DFT results

an O vacancy near the interface of amorphous Y2O3 on amorphous SiO2, 3.0 Å into the amorphous SiO2 from interface 1, at a site bonded to 2 Si by TASK (remark: one site in one model; a nearby site is lower; a lower state of another sort isn't counted; includes a wider rearrangement of the stack; not converged with the cell's size; the same calculation in HSE06 missed its lab check) => defect level (+2/0) above E_V of a-Y2O3 1.54 eV